Simulation summary

## β-cristobalite silica [I-42d], (001) plane strained biaxially by +1.6%, remaining dimensions unchanged
DFT (LDA) results
elastic strain energy: 0.875 meV/atom
mean biaxial stress (tension positive): 0.818 GPa

## Sn9Si [R3m]
DFT-PBEsol results
volume: 33.3 A^3/atom

## CsRbLi4Sb2 [Pmm2]
DFT-HSE06 results
hole eff. mass (directional harmonic avg.): 0.369 m_0

## AlZr2Sc [P4/mmm]
r²SCAN+rVV10 results
density of electronic states g(E) within roughly 0.2 eV on either side of the Fermi level: 1.148 states/eV per atom
average v_F: 2.321 10⁵ m/s

## ordered Ge0.5Si5.5C [R3m]
GFN1-xTB (tight binding) results
density of electronic states g(E) within roughly 0.4 eV on either side of the Fermi level: 0.122 states/eV per atom

## SnRh2Ba [R-3m]
r²SCAN+D3(BJ)-ATM results
density of electronic states g(E) within roughly 0.2 eV on either side of the Fermi level: 0.658 states/eV per atom
average v_F: 4.525 10⁵ m/s

## InAgAuNi [I-4m2]
DFT-r2SCAN results
density of electronic states g(E) within roughly 0.2 eV on either side of the Fermi level: 0.459 states/eV per atom
average v_F: 7.135 10⁵ m/s

## Zn2CaAs2 [P-3m1], (0001) biaxial strain, ε = -2%
DFT-r2SCAN results
hole eff. mass (directional harmonic avg.): 0.187 m_0

## AlHf2Si2 [Immm], (010) biaxial strain, ε = +1.6%
r²SCAN+SOC results
density of electronic states g(E) within roughly 0.2 eV on either side of the Fermi level: 0.398 states/eV per atom
elastic strain energy: 6.817 meV/atom
mean biaxial stress (tension positive): 3.947 GPa

## Zr3ScGe2 [P-4m2]
DFT-PBEsol results
lowest q = 0 optical phonon frequency ν_opt (minus sign if imaginary): 107.4 cm-1
basal-plane resistivity due to electron-phonon scattering at 300 K: 49.76 μΩ-cm
e-ph resistivity at 300 K (I ∥ c): 102.0 μΩ-cm
dimensionless electron–phonon coupling λ_el-ph: 0.628
electronic mean free path at T = 300 K: 2.740 nm

## Hg2SnGeSb4 [I-4]
DFT-r2SCAN results
remark: without LO-TO splitting
highest phonon wavenumber at q = 0 (without LO–TO splitting): 205 cm-1

## CdPbSTe [R3m]
DFT-PBEsol results
m_e*: 0.14 m_0

## GaAl3As2Bi2 [Cm]
PET-OMAD-S (machine-learned potential) results
volume: 27.0 A^3/atom

## tin monoxide (SnO) [Pmn21]
rVV10 results
remark: without LO-TO splitting
highest phonon wavenumber at q = 0 (without LO–TO splitting): 460 cm-1

## SnSi3CGe3 [Pm]
mBEEF results
remark: doubtful: it includes the strain energy of another functional's geometry
formation energy per atom: 0.34 eV atom⁻¹

## Cs3H2F [Fmmm]
vdW-DF2 results
volume: 31.5 A^3/atom